Simulation summary

HISS predicts that the half-Heusler NaCdAs(110) surface (18.4 Å thin film) (remark: doubtful: it includes the strain energy of another functional's geometry) has a surface energy of 0.4 J/m².
EV93 gives the orthorhombic LaVO3(100) surface (8.2 Å thin film) (remark: not the ground state) a work function of 2.7 eV.
EAM (force field) predicts that FeCoPt in P-6m2 has a bulk modulus of 235 GPa.
HSE06 gives Ru substituting for Hf in HfGeO4 in I41/a (25% Ru) a lattice constant a of 4.831 Å, a lattice constant c of 10.54 Å, a mean distance from the doped site to its 8 nearest neighbours of 2.202 Å and a change in volume per atom of -0.598 %.
HISS gives the Au3SnSb2(100) surface in I4/mmm (8.0 Å thin film) a work function of 4.7 eV.
HSE06 predicts that a neutral P vacancy (9-fold site) in ScRu6P4 in P-6m2 (33-atom cell) has a density of states within about 0.4 eV of the Fermi level of 0.398 states/eV per atom.
r2SCAN gives Bi substituting for Nb (site 3 of 3) in BaNb7O9 in P4/mmm (1-in-14 replacement) a density of states within about 0.4 eV of the Fermi level of 0.255 states/eV per atom.
PBEsol gives the Pd7AlGe2(100) surface in I4/mmm (4.0 Å thin film) a surface energy of 1.5 J/m².
PBEsol predicts that Ge substituting for Ga in Ti2GaN MAX phase (1-in-8 replacement) has a substitution energy of -0.1 eV.
PBEsol gives Zr6RuBi2 in P31m a density of states within about 0.4 eV of the Fermi level of 0.920 states/eV per atom.
PBEsol predicts that ordered Cd0.75Zn0.25S0.25Te0.75 in R3m has an energy of formation of -0.4 eV per atom.
PET-OMAD-S+D3(BJ) (machine-learned potential) gives a neutral O-site vacancy (site 1 of 2) in SiO2 in Im-3m (silicon-rich, 24 atoms/cell) a defect formation energy of 1.8 eV.